Calculated properties

r2SCAN+rVV10 run on a 6-atom Mn cluster on bare C54-TiSi2(001), lowest form found, unreacted with the surface (remark: this method missed its lab check; rests on an intact structure that is metastable against reacting with the surface; the thin slab distorts; the surface is metastable, as it has a lower form) finished: −E_form per atom of the adsorbed cluster, relative to isolated adatoms (positive = stable) = 0.55 eV, E_detach (one atom to an isolated adatom) = 0.71 eV, E_b = (E_slab + n E_atom − E_cluster/slab)/n = 3.05 eV, fragmentation energy into adsorbed clusters of 4 and 2 atoms = 0.64 eV, fragmentation energy into adsorbed clusters of 3 and 3 atoms = 0.32 eV